Computed values

chromium diphosphide (CrP2) (#194) was studied in B3LYP, where its volume equals 14.7 Å³ per atom.